At the LAK on r2SCAN geometries level, an O atom (bonded to 2 In and 1 Zn at 1.93 to 2.10 Å) in non-crystalline In–Ga–Zn oxide with [In]:[Ga]:[Zn] = 4:1:1 (defect-free quenched configuration #7) (remark: such values missed their lab check; a learned potential made the glass) shows a ¹⁷O quadrupolar coupling constant C_Q of 4.38 MHz.

According to HSE06 on r2SCAN geometries, an O atom (bonded to 3 Ga; 2.82 Å from the defect) at interstitial H (charge -1; as a hydroxyl; nearest metals Zn at 2.3 Å, Ga at 2.4 Å, Ga at 2.5 Å, Zn at 2.6 Å and Ga at 3.3 Å) in amorphous Ga-Zn oxide (Ga:Zn = 2:1) (remark: such values missed their lab check; a learned potential made the glass; it may ionize in a larger cell; metals trap two of the electrons) has a ¹⁷O quadrupolar coupling constant C_Q of 6.70 MHz.